## tetragonal Cr₇Mo₄Ta₂V₂W (I-42m)
SCAN results
calculated bandgap: 0.00 eV

## monoclinic chromium silver sulfide (Cr₃AgS₈) (C2/m)
TASK results
net spin moment: 0.27 μB per atom